Q: What does CHGNet 0.3.0 (machine-learned potential) give for the NiFeB2(010) surface (Amm2, No. 38) (4.3 Å thin film)?
A: The surface energy γ is 1.7 J/m2.